When a neutral Li interstitial in Pb3Zr2TiO9 (space group P3m1) (30-atom cell) is calculated with DFT-LDA, the theoretical widest gap near the Fermi level is 2.797 eV and the theoretical gap between filled and empty levels is 0.000 eV.

We ran r2SCAN+SOC on Al(Ga) in Ga2Ni3La2 (space group P2_1/m, No. 11) (1 in 8) (remark: doubtful: it includes the strain energy of another functional's geometry) and found that its substitution energy is 0.0 eV.

When Sb(As)^0 (site 2 of 2) in In6P2As3Sb (space group P-4m2, No. 115) (24-atom cell, from the pure elements) is calculated with r2SCAN+rVV10, the formation energy is 0.5 eV.

We ran HSE12s on In(Sn)^0 (site 1 of 3) in Sn4InPd3La2 (space group P-4m2, No. 115) (30-atom cell) and found that its density of states within about 0.4 eV of the Fermi level is 0.324 states/eV per atom.

When a (110) film of YPd2Sn (about 7 Å thick, with Rh for the outermost Pd) is calculated with TASK, the density of states within about 0.2 eV of the Fermi level is 0.601 states/eV per atom.

We ran MACE-MPA-0 (machine-learned potential) on Mn(Ru) in Ru2MgGe2 (space group I4/mmm, No. 139) (1 in 10) and found that its substitution energy is 0.4 eV.

When ordered Ba0.75Ca0.25ZnSn (space group C2/m, No. 12) is calculated with DFT (PBEsol), the density of states within about 0.4 eV of the Fermi level is 0.360 states/eV per atom.

We ran BEEF-vdW on Ir(V) in A15 PdV3 (1 in 24) (remark: doubtful: it includes the strain energy of another functional's geometry) and found that its substitution energy is -0.8 eV.

We ran DFT-LDA on V(S)^0 in Ni3CrS4 (space group P-43m, No. 215) (32-atom cell) and found that its density of states within about 0.4 eV of the Fermi level is 0.787 states/eV per atom, its net spin moment of the cell is 0.000 μB and its largest spin moment on one atom is 0.000 μB.

We ran r2SCAN meta-GGA on the (10-10) surface of AlYSi (space group P-62m, No. 189) (18.1 Å film) and found that its work function is 3.1 eV.

When N substituting for O (site 4 of 6) in MgO (space group P3m1) (1 in 24) is calculated with DD-RSH-CAM, the theoretical gap between filled and empty levels is 4.994 eV, the net spin moment of the cell is 1 μB and the largest spin moment on one atom is 0.712 μB.

When the (110) surface of CuFe2Hf3 (space group P4/mmm, No. 123) (10.9 Å film) is calculated with DFT (PBEsol), the surface energy is 2.1 J/m2.

When Ru2SrO6 (space group P-31m, No. 162) is calculated with PET-OMat-S (machine-learned potential), the elastic constant C44 is 32.26 GPa, the Poisson's ratio (Hill average) is 0.315, the longitudinal speed of sound in a polycrystal is 5.310 km/s, the transverse speed of sound in a polycrystal is 2.758 km/s and the elastic Debye temperature is 380.5 K.

When CaGa2Al (space group Pnma) is calculated with BEEF-vdW (remark: doubtful: it includes the strain energy of another functional's geometry), the formation energy is -0.4 eV/atom.

We ran DFT (PBEsol) on Cu(Y)^0 in CuYSi (space group P-6m2, No. 187) (36-atom cell, from the pure elements) (remark: doubtful: it relaxed to a cell whose proportions differ from the given one's by over 8%) and found that its formation energy is 3.5 eV.

We ran HISS on the (100) surface of La5NS4 (space group R-3m, No. 166) (13.6 Å film) (remark: doubtful: it includes the strain energy of another functional's geometry) and found that its surface energy is 1.2 J/m2.